compound & symmetry & theory & remark & magnetic moment [μB per atom] \\
\hline
Ba3TiS5 & I4/mcm & PBE & - & 0.00 \\
monoclinic BaSe2 & #15 & PBE & - & 0.00 \\
β-Na2S2 & P63/mmc & r2SCAN+rVV10 & - & 0.00 \\
half-Heusler AsIrZr & #216 & PBE & - & 0.00 \\
rhombohedral CdCsS3Y & #160 & r2SCAN & - & 0.00 \\
monoclinic BO8PPb4 & #14 & r2SCAN+rVV10 & - & 0.00 \\
tetragonal Ag4GeS4 & #114 & PBE & - & 0.00 \\
TlSe-type GaInSe2 & - & PBE & - & 0.00 \\
monoclinic F5LiPd2 & #11 & r2SCAN & - & 0.00 \\
tetragonal BN2Sc & #122 & r2SCANh & - & 0.00 \\
triclinic GeLaMn6O12 & #2 & r2SCAN & the magnetic order is undecided & 0.05 \\
rhombohedral BLi2N3Sr2 & #166 & r2SCAN+rVV10 & - & 0.00 \\
rhombohedral CdCsS3Sc & #160 & r2SCAN & - & 0.00 \\
tetragonal HgS2Zn & #122 & r2SCAN & - & 0.00 \\
orthorhombic BeFHO & #46 & r2SCAN & - & 0.00 \\
NaCl-type AgF & - & PBE & - & 0.00 \\
BaRh3Pb3 & R-3m & r2SCAN & - & 0.00 \\
KLaGeS4 & P21 & r2SCAN & - & 0.00 \\
hexagonal Mo3S8TlV & #194 & r2SCAN+rVV10 & - & 0.00 \\
triclinic F8IrTl & #2 & r2SCAN & - & 0.00 \\
monoclinic ClO6Sb3Te & #8 & r2SCAN+D3 & - & 0.00 \\
monoclinic Br5Hg2Tl & #11 & r2SCAN+rVV10 & - & 0.00 \\
tetragonal BBe2C2Li & #139 & r2SCAN & - & 0.00 \\
monoclinic AlCo2O6Tl & #12 & r2SCAN+rVV10 & - & 0.00 \\